Q: What does r²SCAN give for the (11-22) surface of Hf5Ge3N (space group P63/mcm)?
A: The γ_surf is 1.8 J/m^2.

Task: estimate the r²SCAN result for the (110) surface of TaMn3Pd12 (space group I4/mmm).
Answer: γ_surf 1.7 J/m^2

Q: What does GGA-PBEsol give for the (211) surface of A15 V3Si (space group Pm-3n)?
A: The γ_surf is 2.7 J/m^2.

Task: estimate the r2SCAN+rVV10 result for a Ba2S3(110) slab (space group I4_1md).
Answer: γ_surf 0.6 J/m^2